Simulation summary

## AgAuCl4 in C2/c, biaxial ε∥ = -1%, (001) plane
rVV10 results
lowest Γ-point phonon frequency excluding acoustic modes (imaginary reported as negative): 28.91 cm-1

## NaLuS2 in R-3m
DFT (r2SCAN) results
remark: without LO-TO splitting
highest Γ-point phonon frequency: 290 cm-1

## Fr2Ag5AuS4 in C2/m
DFT (r2SCAN) results
mean clamped-ion dielectric constant: 4.432
mean long-wavelength refractive index: 2.105

## hexagonal InN, under uniaxial strain of +1.5% in the [1-100] direction
DFT (r2SCAN) results
mean strain normal to the load axis: -0.471 %

## Ga3AlP3N in Pmm2
DFT (PBEsol) results
E_form: -0.44 eV/atom

## ScY3Ga2N6 in P3m1
hybrid DFT (HSE06) results
E_form: -1.15 eV/atom

## Rb4AuI3 in Cmmm, P = 4 GPa
DFT (r2SCAN) results
volume: 39.4 Å³/atom

## HgAlTlSnBr4 in Cm
DFT (r2SCAN) results
remark: doubtful
conduction-band effective mass: 0.38 m_0